DFT results

Pb4Cu(SO4)2(OH)6 [P-1] / r2SCAN / valence-band hole effective mass at an angle of 7° to the reciprocal axis a* 8.8 m_0 / hole effective mass at 5° from [011] 20 m_0